First-principles data

HSE06 + SOC predicts that hole carriers in Ge1 O3 Sn1 (P2_1/c, #14) has a maximum PF/τ at 300 K of 7.4 ×10¹⁰ W/(m K² s), a maximum PF/τ at 600 K of 16 ×10¹⁰ W/(m K² s) and a maximum PF/τ at 900 K of 22 ×10¹⁰ W/(m K² s).